{"compound": "isolated neutral Ru–Ir atom pair", "system": "energies in the center-of-mass system, collision at zero impact parameter, lowest state found", "method": "scalar-relativistic ωB97M-V", "remark": "not checked against measurements", "turning-point distance for a collision energy of 300 eV [Å]": 0.957, "turning-point distance for a collision energy of 1000 eV [Å]": 0.729, "turning-point distance for a collision energy of 3000 eV [Å]": 0.536}